Computed values

According to AK13, trigonal zirconium molybdate (#164) has a direction-averaged hole mass m_h (harmonic mean) of 5.215 mₑ. According to DFT (LDA), orthorhombic BaPdS2 (#63) (-1% (001) biaxial strain) (remark: doubtful) has a direction-averaged hole mass m_h (harmonic mean) of 1.278 mₑ. According to SCAN+rVV10, rhombohedral arsenic trioxide (#160) (-2% [1-100] uniaxial strain) has a direction-averaged hole mass m_h (harmonic mean) of 1.035 mₑ, a strain-induced change in total energy of 2.965 meV/atom and a uniaxial stress (tension positive) of -2.564 GPa. According to DFT (PBEsol), tetragonal SrTe3 (#113) has a direction-averaged hole mass m_h (harmonic mean) of 0.728 mₑ, an arithmetic mean of the Voigt and Reuss shear moduli of 21.67 GPa, an aggregate Young's modulus Y (VRH) of 54.30 GPa, an elastic tensor component C11 of 54.60 GPa and an elastic tensor component C12 of 32.87 GPa. According to DFT (LDA), monoclinic In3GaAl2Sb5P (#8) (at the lattice parameters of In3GaAl2As5P) has a direction-averaged hole mass m_h (harmonic mean) of 0.163 mₑ. At the hybrid DFT (HSE06) level, tetragonal Cs2InI5 (#123) (remark: doubtful) shows a direction-averaged hole mass m_h (harmonic mean) of 0.914 mₑ. According to r2SCAN+rVV10, tetragonal BST50 (#123) (remark: doubtful) has a direction-averaged hole mass m_h (harmonic mean) of 1.167 mₑ. According to r2SCAN+D3(BJ), orthorhombic CCl2Se4 (#33) (remark: doubtful: it relaxed to a cell whose proportions differ from the given one's by over 8%) has a direction-averaged hole mass m_h (harmonic mean) of 4.862 mₑ.